| Compound | Space group | Method | Formation energy [eV/atom] |
|---|---|---|---|
| Ni2CuGa | P4/mmm | PET-OMat-S (machine-learned potential) | -0.27 |